Simulation summary

Crystal  Space group  System  Theory  Result
Pd$_{5}$AuCu$_{8}$  Amm2  under 2.5 GPa pressure  r2SCAN  volume 13 Å³ per atom
Co$_{6}$Al$_{2}$BC  R$\bar{3}$m  -  HLE17  density of states within about 0.4 eV of the Fermi level 0.513 states/eV per atom; spin polarisation near the Fermi level -13.77 %; largest spin moment on one atom 0.941 μB